DFT results

Compound  Space group  Functional  Static permittivity, as AMSET was given it  Polar phonon's effective energy [meV]
Sb2TeSe2  R3m  phonons at Γ and the response to a field (r2SCAN+rVV10)  127.0  20
SnCu2Br6  R-3  phonons at Γ and the response to a field (r2SCAN+rVV10)  8.6  16
Sn3Rh2S3  R-3  phonons at Γ and the response to a field (r2SCAN)  20.6  24
In2Mg2Se5  P-3m1  phonons at Γ and the response to a field (r2SCAN+rVV10)  12.0  26
AlGaSb2  I-42d  phonons at Γ and the response to a field (r2SCAN+rVV10)  13.4  31
Cd4Te3S  Pmm2  phonons at Γ and the response to a field (r2SCAN+rVV10)  10.5  24
cubic SnBaO3  -  phonons at Γ and the response to a field (r2SCAN+rVV10)  17.6  57
CuGa5Te8  P-42m  phonons at Γ and the response to a field (r2SCAN+rVV10)  13.2  23